Crystal	Space group	System	measured	Method	Remark	Result
ordered InSe₀.₅S₀.₅	P-3m1	-	-	PBE+D3(BJ)	-	heat of formation -0.5 eV per atom
Mo2SSe3	Imm2	neutral Mo vacancy (next to 4 S and 2 Se), 24-atom cell, from the pure elements	-	rev-vdW-DF2	-	formation energy E_f 6.0 eV
(11-20) ordered In₀.₂₅Ga₀.₇₅P surface	P3m1	4.0-Å-thick slab	-	r²SCAN	-	ionization potential (IP) 6.0 eV
(100) B₃Sb₂As surface	Imm2	5.4-Å-thick slab	-	LDA	doubtful: it includes the strain energy of another functional's geometry	E_surf 1.5 J/m^2
VAlC₂	P6₃mc	-	-	revPBE	-	CBM effective mass 0.61 m_e
(0001) hexagonal close-packed Ti surface	-	18.3-Å-thick slab	Ti (P63/mmc): mean surface energy = 1.7 J/m²	PET-MAD-S 1.6 (machine-learned potential)	-	E_surf 2.2 J/m^2
TlIn3S4	I-42m	-	-	vdW-DF	-	computed bandgap energy 0.5 eV
γ-Y₂Si₂O₇	-	-	-	HSE06@PBE	-	computed max. energy gap near EF 6.830 eV; computed HOMO-LUMO gap 6.830 eV
(010) NiPtRu₂ surface	Cm	4.0-Å-thick slab	-	PBEsol	-	WF 4.8 eV
Al₄Ga₂PAs₅	P3m1	-	-	GFN1-xTB (tight binding)	-	c44 26.18 GPa
Ir₃LaB₂	P6/mmm	Ba_La defect, x_Ba = 25%	-	r²SCAN	-	lattice parameter a 5.709 Å; c-axis lattice parameter 2.969 Å; doped-site bond distance d_avg, averaged over the 20 nearest neighbours 3.220 Å; lattice volume change on a per-atom basis 0.254 %
VTi₂HfO₈	Pm	-	-	HSE06	-	computed HOMO-LUMO gap 2.741 eV; maximum site-projected spin moment 0.970 μB